Computed values

RPBE//r2SCAN+rVV10 run on hydroxylated α-cristobalite SiO2(101) with 4.9 single silanols per nm², reaction O-Ti(C5Me5)(OMe)2* + O3 → O-Ti(OMe)2(C5Me5O3)* (oxidant's insertion; following O-H* + Ti(C5Me5)(OMe)3 → O-Ti(C5Me5)(OMe)2* + MeOH; the grafted Ti is bonded to one O of the surface), 1.63 nm² simulation cell (remark: not checked against measurements; one determinant describes ozone poorly) finished: activation barrier (largest rise from a minimum to a saddle) = 0.67 eV, transition-state energy (relative to the separated reactants) = 0.68 eV, reverse barrier (largest rise from a minimum to a saddle) = 0.61 eV